trigonal Ga₂InN₂As (space group P3m1, No. 156) by PBE+D3(BJ) => density of states within about 0.2 eV of the Fermi energy 0.116 states/eV per atom
orthorhombic Ni₅Fe₅Y₂ (space group Amm2, No. 38) by MACE-MPA-0 (machine-learned potential) => lowest zone-center optical phonon frequency (negative if imaginary) 87.52 cm-1